When an O atom (bonded to 2 Ga and 2 Zn; 3.54 Å from the defect) at an O vacancy with one H 3.0 Å away (charge -1; as H on metal; the missing O was bonded to 1 In, 1 Ga and 1 Zn; the metals nearest to the vacant site are Zn at 1.6 Å, In at 2.0 Å, Ga at 2.5 Å, Zn at 3.1 Å and Zn at 3.5 Å) in amorphous InGaZnO4 quenched at 270 K/ps is calculated with LAK on r2SCAN geometries (remark: such values missed their lab check; a learned potential made the glass; it may ionize in a larger cell; metals trap two of the electrons, and in HSE06 such forms are almost never as stable as charge +1; includes a lasting rearrangement of the glass), the C_Q(¹⁷O) is -2.34 MHz.